First-principles data

compound & space group & case & method & 300 K drift mobility [cm² V⁻¹ s⁻¹] & 300 K thermoelectric weighted mobility (μW) [cm² V⁻¹ s⁻¹] & diffusion coefficient D at 300 K [cm²/s] & momentum relaxation time at 300 K [fs] & acoustic phonon contribution to resistivity (to the nearest 5%) & transport effective mass at 300 K [m0] \\
\hline
BeTe & F-43m & holes & PBEsol on HSE06 bands + SOC & 520 & 260 & 13 & 120 & 30 & 0.40 \\